Simulation summary

We ran DFT-r2SCAN on BaSr2Hf2O7 in I4/mmm and found that its ab-plane hole mass is 2.5 m0 and its hole effective mass along the c axis is 1.3 m0.
We ran r2SCAN+rVV10 on Na2Mg(H2P2O7)2·4H2O in P2_1/m and found that its hole effective mass along b is 28 m0.
When CaMnSiO4 in Cmcm is calculated with r2SCAN+U, the hole effective mass along the c axis is 1.4 m0, the mh* (∥ a) is 14 m0 and the hole effective mass along b is 25 m0.
When Ba2V2OSe2F2 in I4/mmm is calculated with DFT-r2SCAN, the ab-plane hole mass is 1.6 m0.
We ran r2SCAN+rVV10 on Sr2ZnAsP in Cmc2_1 and found that its mh* (∥ a) is 0.20 m0, its hole effective mass along b is 1.1 m0 and its hole effective mass along the c axis is 1.3 m0.
We ran r2SCAN+rVV10 on ordered Sr0.75Ca0.25S in P4/mmm and found that its ab-plane hole mass is 0.90 m0 and its hole effective mass along the c axis is 1.0 m0.
When C4H8CrO5 in C2/c is calculated with r2SCAN+U+rVV10, the hole effective mass at 7° from [10−1] is 19 m0 and the hole effective mass at 4° from [101] is 48 m0.
When C4H12O10Sr in P-1 is calculated with r2SCAN+rVV10, the hole effective mass at 17° from [101] is 2.7 m0 and the hole effective mass at 11° from [10−1] is 9.2 m0.
When CsTlSnBr6 in P312 is calculated with r2SCAN+rVV10, the ab-plane hole mass is 5.1 m0 and the hole effective mass along the c axis is 6.7 m0.
We ran DFT-r2SCAN on Pb2CdPuO6 in C2/m and found that its hole effective mass at 5° from the a axis is 12 m0, its hole effective mass along b is 24 m0 and its effective mass of holes at 5° to the ab-plane normal is 41 m0.
When Rb3Pr2SmO6 in C2/m is calculated with DFT-r2SCAN, the hole effective mass at 11° from the a axis is 2.6 m0, the hole effective mass along b is 3.3 m0 and the effective mass of holes at 11° to the ab-plane normal is 5.7 m0.
We ran r2SCAN+rVV10 on NaSrPS4 in P21/m and found that its hole effective mass along b is 0.43 m0, its hole effective mass at 13° from [10−1] is 3.7 m0 and its mh* along [101] is 20 m0.